{"compound": "NbRhSi (112) surface", "space_group": "Pnma", "method": "r2SCAN", "surface energy σ [J/m2]": 2.44}
{"compound": "Fe10Al6B", "space_group": "P-31m", "system": "(11-21) surface", "method": "r2SCAN", "surface energy σ [J/m2]": 1.98}
{"compound": "NaSr7 (211) surface", "space_group": "Fm-3m", "method": "r2SCAN", "surface energy σ [J/m2]": 0.35}
{"compound": "Cu4Ga4Hf3 (121) surface", "space_group": "Immm", "method": "r2SCAN", "surface energy σ [J/m2]": 1.69}
{"compound": "Fe2CoAl", "space_group": "Immm", "system": "(112) surface", "method": "r2SCAN", "surface energy σ [J/m2]": 2.26}
{"compound": "Ge10Ir4Y5 (100) surface", "space_group": "P4/mbm", "method": "r2SCAN", "surface energy σ [J/m2]": 1.47}
{"compound": "CHf6 (0001) surface", "space_group": "P-31m", "method": "r2SCAN", "surface energy σ [J/m2]": 2.06}
{"compound": "Pd2PrSn4 (201) surface", "space_group": "Pnma", "method": "r2SCAN+rVV10", "remark": "perhaps lowered by a distortion", "surface energy σ [J/m2]": 0.93}
{"compound": "Ba2MgO3 (010) surface", "space_group": "C2/c", "method": "r2SCAN", "surface energy σ [J/m2]": 0.61}
{"compound": "O4SbTa (010) surface", "space_group": "Pnna", "method": "r2SCAN", "surface energy σ [J/m2]": 0.47}
{"compound": "Sr4SnN4", "space_group": "P-1", "system": "(110) surface", "method": "r2SCAN", "remark": "perhaps lowered by a distortion", "surface energy σ [J/m2]": 0.82}
{"compound": "Ga2Se2Te (110) surface", "space_group": "I41md", "system": "another cut", "method": "r2SCAN+rVV10", "surface energy σ [J/m2]": 0.58}
{"compound": "BaAg3Al5", "space_group": "Cmcm", "system": "(130) surface", "method": "PBEsol", "surface energy σ [J/m2]": 1.01}
{"compound": "ScTaB4", "space_group": "Immm", "system": "(102) surface", "method": "r2SCAN", "surface energy σ [J/m2]": 3.12}
{"compound": "MnU (331) surface", "space_group": "Fd-3m", "method": "r2SCAN", "surface energy σ [J/m2]": 2.18}
{"compound": "baddeleyite-type NNbO (111) surface", "method": "r2SCAN+rVV10", "surface energy σ [J/m2]": 1.66}